{"formula": "W-segregated Ru(0001)/TiN(001) coincidence interface", "case": "most stable solute position, Γ = 1/1.01 atoms/nm², 16:11 interface supercell, twisted by 4.3°, TiN lattice strained 3.1% and -0.2%", "xc": "DFT (r2SCAN)", "remark": "an idealized interface, with no sites tried inside the TiN", "smallest W-Ru spacing around the W solute [Å]": 2.65, "Bader charge on the W solute atom [e]": 0.92, "Hirshfeld spin moment of the W solute [μ_B]": 0.00, "W solute Voronoi volume [Å^3]": 14.0}
{"formula": "W at the Σ13 (314̄0)[0001] symmetric tilt grain boundary in hcp Ru", "case": "lowest-energy site, one solute atom per 0.83 nm²", "xc": "DFT (r2SCAN)", "smallest W-Ru spacing around the W solute [Å]": 2.60, "Bader charge on the W solute atom [e]": 0.88, "W solute Voronoi volume [Å^3]": 14.0}